Formula  Symmetry  System  Method  Activation energy for magnesium migration by the vacancy mechanism along the most favourable path, calculated with HSE06 [eV]
Mg₂TeO₅  C2/c  ion: Mg, by: vacancy, directions: 1  HSE06 (on a learned potential's structures, which DFT didn't relax again where its forces were small, with any size correction from that potential's own relaxations, and in HSE06's lattice)  0.53